Computed values

Q: What does r2SCAN+rVV10 give for a free-standing (001) film of 6 cation layers cut from monoclinic (P21/c) Hf0.5Zr0.5O2 (Hf and Zr in alternate planes, 2×1 cell, bare, doped with 2 La for Hf and 1 O vacancy per 53 Å² cell, dopants in the outermost cation layer at the face with the lower vacuum level before doping) (remark: not checked against measurements; includes a lasting rearrangement of the host)?
A: The effective coordination number averaged over La sites is 4.6, the average bond length d_avg at the La site is 2.359 Å, the avg. La partial charge (Bader) is 2.15 e, the closest La···La contact distance is 4.62 Å, the smallest separation between lanthanum and a vacant oxygen site is 2.31 Å and the mean per-bond change in bond vector at large distances from the dopants is 0.02 Å.